DFT results

When Au4 In1 Zr1 in No. 65 is calculated with r²SCAN, the N(E_F) including spin-orbit coupling is 0.17 per eV per atom.
When Ti7 Zn1 in No. 139 is calculated with r²SCAN, the mean Bader charge on titanium atoms is 0.23 e and the mean Bader charge on zinc atoms is -1.59 e.
We ran r2SCAN+rVV10 on Ba1 Cs1 Nb1 S4 in No. 11 and found that its average volume per atom is 32.1 Å³/atom.
When Ag2 Cs3 F9 Hg1 in No. 164 is calculated with r²SCAN, the electric field gradient V_zz at Ag is 3.45 ×10²¹ V/m² and the electric field gradient asymmetry η at the silver nucleus is 0.02.
We ran r2SCAN+U on Cu2 Mn3 Ni1 O24 P6 in No. 1 and found that its hole mass along an axis tilted 15° from [1−10] is 4.3 m0 and its hole mass along an axis tilted 15° from [01−1] is 16 m0.
When Au1 Cs4 I3 in No. 65 is calculated with r2SCAN+rVV10, the Bader volume averaged over Cs sites is 42.0 Å^3, the Bader volume averaged over Au sites is 54.9 Å^3 and the Bader volume averaged over I sites is 63.2 Å^3.
We ran r²SCAN on Ni13Al2 in P-1 and found that its heat of formation is -0.18 eV/atom.
We ran r²SCAN on Ge6 Os7 Sc4 in No. 229 and found that its slope of ln(magnetic moment) vs. ln(volume) is 13.8 and its inverse volume compressibility is 200 GPa.